First-principles data

- ZrTiN2 [P4/mmm], at 1.5 GPa: PBE (remark: without LO-TO splitting) ω_max(Γ) 555 cm⁻¹